Simulation summary

r2SCAN gives AuScY in Pnma a states at the Fermi level per eV per atom of its element (Y 4d) of 0.78, a states at the Fermi level per eV per atom of its element (Sc 3d) of 0.59 and a states at the Fermi level per eV per atom of its element (Au 5d) of 0.050.

r2SCAN+rVV10 predicts that CaLa2As2 in P4/mbm has a states at the Fermi level per eV per atom of its element (Ca 3d) of 0.23, a states at the Fermi level per eV per atom of its element (La 5d) of 0.44, a states at the Fermi level per eV per atom of its element (La 4f) of 0.048, a states at the Fermi level per eV per atom of its element (As 4s) of 0.003 and a states at the Fermi level per eV per atom of its element (As 4p) of 0.045.

r2SCAN gives RhIr2Zn8 in Immm a states at the Fermi level per eV per atom of its element (Rh 4d) of 0.39, a states at the Fermi level per eV per atom of its element (Ir 5d) of 0.39 and a states at the Fermi level per eV per atom of its element (Zn 3d) of 0.008.

r2SCAN predicts that Ga<sub>3</sub>Lu<sub>5</sub>O in I4/mcm has a states at the Fermi level per eV per atom of its element (Lu 5d) of 0.17, a states at the Fermi level per eV per atom of its element (Lu 4f) of 0.001, a states at the Fermi level per eV per atom of its element (Ga 4s) of 0.003, a states at the Fermi level per eV per atom of its element (Ga 4p) of 0.073 and a states at the Fermi level per eV per atom of its element (O 2p) of 0.019.

r2SCAN predicts that CNiY<sub>2</sub>Zn in P4/mmm has a states at the Fermi level per eV per atom of its element (Y 4d) of 0.79, a states at the Fermi level per eV per atom of its element (Ni 3d) of 0.95, a states at the Fermi level per eV per atom of its element (Zn 3d) of 0.009 and a states at the Fermi level per eV per atom of its element (C 2p) of 0.48.

r2SCAN gives Sr2Au6Ga3 in R-3c a states at the Fermi level per eV per atom of its element (Sr 4d) of 0.31, a states at the Fermi level per eV per atom of its element (Au 5d) of 0.056, a states at the Fermi level per eV per atom of its element (Ga 4s) of 0.037 and a states at the Fermi level per eV per atom of its element (Ga 4p) of 0.37.

r2SCAN+rVV10 predicts that FrHPo in Amm2 has a states at the Fermi level per eV per atom of its element (H 1s) of 0.001 and a states at the Fermi level per eV per atom of its element (Po 6p) of 1.34.

r2SCAN predicts that B<sub>2</sub>FeRh<sub>3</sub>Ru<sub>2</sub>Ti<sub>2</sub> in Pbam has a states at the Fermi level per eV per atom of its element (Ti 3d) of 0.54, a states at the Fermi level per eV per atom of its element (Fe 3d) of 0.14, a states at the Fermi level per eV per atom of its element (Ru 4d) of 0.20, a states at the Fermi level per eV per atom of its element (Rh 4d) of 0.26 and a states at the Fermi level per eV per atom of its element (B 2p) of 0.097.

r2SCAN+rVV10 gives Ba<sub>2</sub>P<sub>3</sub>Pd in P2<sub>1</sub>/c a states at the Fermi level per eV per atom of its element (Ba 5d) of 0.27, a states at the Fermi level per eV per atom of its element (Pd 4d) of 0.32 and a states at the Fermi level per eV per atom of its element (P 3p) of 0.45.

r2SCAN+rVV10 gives Bi<sub>8</sub>Se<sub>7</sub> in P-3m1 a states at the Fermi level per eV per atom of its element (Bi 6s) of 0.001, a states at the Fermi level per eV per atom of its element (Bi 6p) of 0.093 and a states at the Fermi level per eV per atom of its element (Se 4p) of 0.008.

r2SCAN predicts that Cu2GaTeS2 in Cc has a states at the Fermi level per eV per atom of its element (Cu 3d) of 0.60, a states at the Fermi level per eV per atom of its element (Ga 4s) of 0.010, a states at the Fermi level per eV per atom of its element (Ga 4p) of 0.048, a states at the Fermi level per eV per atom of its element (Te 5s) of 0.013, a states at the Fermi level per eV per atom of its element (Te 5p) of 0.65 and a states at the Fermi level per eV per atom of its element (S 3p) of 0.53.

r2SCAN predicts that MgMoSn<sub>4</sub> in I4/mcm has a states at the Fermi level per eV per atom of its element (Mo 4d) of 1.95, a states at the Fermi level per eV per atom of its element (Sn 5s) of 0.055 and a states at the Fermi level per eV per atom of its element (Sn 5p) of 0.50.

r2SCAN gives CaGa<sub>4</sub>PdRh<sub>2</sub> in R-3m a states at the Fermi level per eV per atom of its element (Ca 3d) of 0.35, a states at the Fermi level per eV per atom of its element (Rh 4d) of 0.59, a states at the Fermi level per eV per atom of its element (Pd 4d) of 0.26, a states at the Fermi level per eV per atom of its element (Ga 4s) of 0.052 and a states at the Fermi level per eV per atom of its element (Ga 4p) of 0.34.

r2SCAN gives Cu<sub>12</sub>Ga<sub>3</sub>Ge in P4/mmm a states at the Fermi level per eV per atom of its element (Cu 3d) of 0.11, a states at the Fermi level per eV per atom of its element (Ga 4s) of 0.090, a states at the Fermi level per eV per atom of its element (Ga 4p) of 0.48, a states at the Fermi level per eV per atom of its element (Ge 4s) of 0.10 and a states at the Fermi level per eV per atom of its element (Ge 4p) of 0.49.

r2SCAN predicts that Ir<sub>3</sub>MgW<sub>2</sub> in P4/mmm has a states at the Fermi level per eV per atom of its element (W 5d) of 0.64 and a states at the Fermi level per eV per atom of its element (Ir 5d) of 0.42.

r2SCAN gives IrNb in Pmma a states at the Fermi level per eV per atom of its element (Nb 4d) of 0.93 and a states at the Fermi level per eV per atom of its element (Ir 5d) of 0.42.

r2SCAN gives Au<sub>14</sub>CuGa in Amm2 a states at the Fermi level per eV per atom of its element (Cu 3d) of 0.10, a states at the Fermi level per eV per atom of its element (Au 5d) of 0.096, a states at the Fermi level per eV per atom of its element (Ga 4s) of 0.12 and a states at the Fermi level per eV per atom of its element (Ga 4p) of 0.46.

r2SCAN predicts that CoIrMnTa in Pmmm has a states at the Fermi level per eV per atom of its element (Ta 5d) of 0.71, a states at the Fermi level per eV per atom of its element (Mn 3d) of 0.25, a states at the Fermi level per eV per atom of its element (Co 3d) of 0.18 and a states at the Fermi level per eV per atom of its element (Ir 5d) of 0.29.

r2SCAN predicts that La<sub>2</sub>NiP<sub>2</sub>Pt in P-6m2 has a states at the Fermi level per eV per atom of its element (La 5d) of 0.53, a states at the Fermi level per eV per atom of its element (La 4f) of 0.045, a states at the Fermi level per eV per atom of its element (Ni 3d) of 0.18, a states at the Fermi level per eV per atom of its element (Pt 5d) of 0.14 and a states at the Fermi level per eV per atom of its element (P 3p) of 0.13.

r2SCAN gives As<sub>2</sub>Ni<sub>3</sub>Sc in C2/m a states at the Fermi level per eV per atom of its element (Sc 3d) of 0.56, a states at the Fermi level per eV per atom of its element (Ni 3d) of 0.61, a states at the Fermi level per eV per atom of its element (As 4s) of 0.018 and a states at the Fermi level per eV per atom of its element (As 4p) of 0.28.

r2SCAN predicts that CaMg4Cu in Pmma has a states at the Fermi level per eV per atom of its element (Ca 3d) of 0.63 and a states at the Fermi level per eV per atom of its element (Cu 3d) of 0.041.

r2SCAN predicts that Ga<sub>3</sub>GeLa<sub>2</sub> in P-6m2 has a states at the Fermi level per eV per atom of its element (La 5d) of 0.73, a states at the Fermi level per eV per atom of its element (La 4f) of 0.072, a states at the Fermi level per eV per atom of its element (Ga 4s) of 0.027, a states at the Fermi level per eV per atom of its element (Ga 4p) of 0.15, a states at the Fermi level per eV per atom of its element (Ge 4s) of 0.053 and a states at the Fermi level per eV per atom of its element (Ge 4p) of 0.19.

r2SCAN predicts that C<sub>2</sub>CoTh in Amm2 has a states at the Fermi level per eV per atom of its element (Th 6d) of 0.51, a states at the Fermi level per eV per atom of its element (Th 5f) of 0.21, a states at the Fermi level per eV per atom of its element (Co 3d) of 0.67 and a states at the Fermi level per eV per atom of its element (C 2p) of 0.21.

r2SCAN gives CaPd<sub>2</sub>Sr<sub>2</sub> in Immm a states at the Fermi level per eV per atom of its element (Sr 4d) of 0.42, a states at the Fermi level per eV per atom of its element (Ca 3d) of 0.28 and a states at the Fermi level per eV per atom of its element (Pd 4d) of 0.13.